Task: estimate the DFT-PBEsol result for Pt3Zn3Sb2 [Pmm2] (at 4 GPa).
Answer: unit cell dimension a 4.779 angstrom, unit cell dimension b 6.048 angstrom, unit cell dimension c 4.539 angstrom, volumetric mass density 12.97 g/cm³, mean nearest-neighbour distance 2.623 angstrom and d<sub>min</sub>(Zn–first shell) 2.561 angstrom

Task: estimate the DFT-PBE result for CaHMgN [I4<sub>1</sub>md, no. 109].
Answer: unit cell dimension a 4.634 angstrom, unit cell dimension c 10.12 angstrom, volumetric mass density 2.426 g/cm³, mean nearest-neighbour distance 2.220 angstrom, d<sub>min</sub>(Ca–first shell) 2.321 angstrom and maximum first-shell bond length around calcium 2.666 angstrom